dried a-SiO2 slab with a free OH coverage of 1.4 nm⁻² and strained Si exposed at the surface, N atom (bonded to 2 C and Ta, and to Si of the surface; one of 2 alike) of intact adsorbed Ta(NMe2)5, adsorption density 0.69 nm⁻² by r²SCAN+rVV10 (remark: one small patch, and a learned potential made the glass; the surface is metastable, as it has a lower form; at best metastable, as a reacted form is lower) -> shortest bond length N-C 1.47 Å, longest bond length N-C 1.48 Å, bond length N-Ta 2.23 Å, bond length N-Si (to the surface) 2.00 Å, height above the adsorbate-free surface's top heavy atom -0.1 Å
monoclinic HfO2(001) hydroxylated to 7.6 bridged OH groups/nm², N atom (in C9H17N2Zr; bonded to 2 C and Zr, and to Hf of the surface; one of 2 alike) of the adsorbed product of the step O-H* + ZrCp(NMe2)3 → O-Zr(C5H5)(NMe2)2* + HNMe2, adsorption density 0.95 nm⁻² by r²SCAN+rVV10 (remark: the product may have lower forms) -> shortest bond length N-C 1.46 Å, longest bond length N-C 1.47 Å, bond length N-Zr 2.45 Å, bond length N-Hf (to the surface) 2.41 Å, height above the adsorbate-free surface's top heavy atom 1.3 Å
OH-terminated amorphous Ta2O5 (4.7 OH nm⁻²), N atom (in C8H26HfN4; bonded to 2 C and Hf; one of 2 alike) of reacted Hf(NMe2)4 (turned into C8H26HfN4 (with H2 from the slab, on O)), adsorption density 0.79 nm⁻² by r²SCAN+rVV10 (remark: one small patch, and a learned potential made the glass; the surface is metastable, as it has a lower form; other products may be lower) -> shortest bond length N-C 1.45 Å, longest bond length N-C 1.46 Å, bond length N-Hf 2.03 Å, height above the adsorbate-free surface's top heavy atom 0.0 Å
clean TiN(100), N atom (in C9H24N3Zr; bonded to 2 C and Zr, and to Ti of the surface; one of 2 alike) of the adsorbed product of the step Zr(NEtMe)4 → Zr(NEtMe)3* + NEtMe*, adsorption density 0.86 nm⁻² by r²SCAN+rVV10 (remark: the product may have lower forms) -> shortest bond length N-C 1.46 Å, longest bond length N-C 1.47 Å, bond length N-Zr 2.16 Å, bond length N-Ti (to the surface) 2.34 Å, height above the adsorbate-free surface's top heavy atom 2.3 Å